LaSc3 (P-6m2) by SevenNet-l3i5 (machine-learned potential) -> elastic stiffness c44 12.22 GPa, Poisson's ratio (Voigt–Reuss–Hill average) 0.336, isotropic aggregate VP 3.712 km s⁻¹, vt (polycrystal) 1.845 km s⁻¹, elastic-constant Debye temperature TD 204.9 K
BaAuSi (P6_3/mmc) by PET-OMat-S (machine-learned potential) -> elastic stiffness c44 19.74 GPa, Poisson's ratio (Voigt–Reuss–Hill average) 0.333, isotropic aggregate VP 3.307 km s⁻¹, vt (polycrystal) 1.656 km s⁻¹, elastic-constant Debye temperature TD 182.9 K
Ti5WSb2 (P-4m2) by DFT (PBEsol) -> elastic stiffness c44 5.70 GPa, Poisson's ratio (Voigt–Reuss–Hill average) 0.423
SnGe8Si3 (P3m1) by DFT (PBEsol) -> elastic stiffness c44 37.40 GPa, Poisson's ratio (Voigt–Reuss–Hill average) 0.235, empirical-model Hv 6.714 GPa, isotropic aggregate VP 5.212 km s⁻¹, vt (polycrystal) 3.066 km s⁻¹, elastic-constant Debye temperature TD 356.1 K
BaAuAs (P-6m2) by PET-OMat-S (machine-learned potential) -> elastic stiffness c44 19.86 GPa, Poisson's ratio (Voigt–Reuss–Hill average) 0.287, isotropic aggregate VP 3.333 km s⁻¹, vt (polycrystal) 1.823 km s⁻¹, elastic-constant Debye temperature TD 198.2 K
YScCu2Ga2 (P-3m1) by PET-OMAD-S (machine-learned potential) -> elastic stiffness c44 41.17 GPa, Poisson's ratio (Voigt–Reuss–Hill average) 0.262, isotropic aggregate VP 4.885 km s⁻¹, vt (polycrystal) 2.773 km s⁻¹, elastic-constant Debye temperature TD 354.4 K
CaInVF6 (P312) by DFT (PBEsol) -> elastic stiffness c44 9.54 GPa, largest local magnetic moment (spin contribution) 1.606 Bohr magnetons, Poisson's ratio (Voigt–Reuss–Hill average) 0.360, isotropic aggregate VP 3.673 km s⁻¹, vt (polycrystal) 1.715 km s⁻¹, elastic-constant Debye temperature TD 221.7 K
TaNiAs (P-62m) by MACE-MPA-0 (machine-learned potential) -> elastic stiffness c44 90.50 GPa, Poisson's ratio (Voigt–Reuss–Hill average) 0.354, isotropic aggregate VP 4.844 km s⁻¹, vt (polycrystal) 2.303 km s⁻¹, elastic-constant Debye temperature TD 317.3 K
CaRuN (P42/mmc) by PET-OMAD-S (machine-learned potential) -> elastic stiffness c44 48.72 GPa, Poisson's ratio (Voigt–Reuss–Hill average) 0.276, isotropic aggregate VP 6.083 km s⁻¹, vt (polycrystal) 3.381 km s⁻¹, elastic-constant Debye temperature TD 451.3 K
ordered ZnS0.5Se0.25Te0.25 (P3m1) by Stillinger-Weber (force field) -> elastic stiffness c44 28.62 GPa, Poisson's ratio (Voigt–Reuss–Hill average) 0.336, isotropic aggregate VP 5.508 km s⁻¹, vt (polycrystal) 2.736 km s⁻¹, elastic-constant Debye temperature TD 321.8 K
ordered Ta0.5Nb0.5C (P-6m2) by MACE-MPA-0 (machine-learned potential) -> elastic stiffness c44 108.4 GPa, Poisson's ratio (Voigt–Reuss–Hill average) 0.375, isotropic aggregate VP 6.400 km s⁻¹, vt (polycrystal) 2.859 km s⁻¹, elastic-constant Debye temperature TD 407.8 K
InAgZn (P-6m2) by HSE06 hybrid DFT -> elastic stiffness c44 -8.85 GPa
FeCo3Ga4 (P4/mmm) by MACE-MPA-0 (machine-learned potential) -> elastic stiffness c44 104.3 GPa, Poisson's ratio (Voigt–Reuss–Hill average) 0.303, isotropic aggregate VP 5.371 km s⁻¹, vt (polycrystal) 2.856 km s⁻¹, elastic-constant Debye temperature TD 414.4 K
Cu2MgGeTe4 (I-42m) by PET-OMat-S+D3(BJ) (machine-learned potential) -> elastic stiffness c44 24.94 GPa, Poisson's ratio (Voigt–Reuss–Hill average) 0.344, isotropic aggregate VP 3.692 km s⁻¹, vt (polycrystal) 1.802 km s⁻¹, elastic-constant Debye temperature TD 198.9 K
KTaN2 (I-42d) by PET-MAD-S 1.6+D3(BJ) (machine-learned potential) -> elastic stiffness c44 18.51 GPa, Poisson's ratio (Voigt–Reuss–Hill average) 0.323, isotropic aggregate VP 3.895 km s⁻¹, vt (polycrystal) 1.993 km s⁻¹, elastic-constant Debye temperature TD 253.0 K
In2AlNAs2 (P3m1) by PET-MAD-S 1.6 (machine-learned potential) -> elastic stiffness c44 29.04 GPa, Poisson's ratio (Voigt–Reuss–Hill average) 0.303, empirical-model Hv 5.211 GPa, isotropic aggregate VP 4.800 km s⁻¹, vt (polycrystal) 2.552 km s⁻¹, elastic-constant Debye temperature TD 303.2 K